TiTaC in Imma, V substituting for Ti, 1 in 8
functional: PBEsol
ΔE_sub: 0.50 eV